First-principles data

NiPdTe4 in #12 by SevenNet-l3i5 (machine-learned potential) → energy of formation -0.30 eV per atom
MoW2Se3Te3 in Cm by PBE+D3(BJ) → energy of formation -0.34 eV per atom
SnZnTe2 in R3m by PBE+D3(BJ) → energy of formation -0.20 eV per atom
lithium hexafluorohafnate in #162 by GGA-PBEsol (remark: doubtful: it includes the strain energy of another functional's geometry) → energy of formation -3.49 eV per atom
Ag2F in P-3m1 by SevenNet-l3i5 (machine-learned potential) → energy of formation -0.73 eV per atom [experimental value: formation enthalpy = -211 kJ/mol (298.15 K)]
AlGaInP3 in #8 by GGA-PBE → energy of formation -0.42 eV per atom
CGe2Si2Sn in #8 by SCAN (remark: doubtful: it includes the strain energy of another functional's geometry) → energy of formation 0.37 eV per atom
In4As3Sb in Pmm2 by GGA-PBE → energy of formation -0.21 eV per atom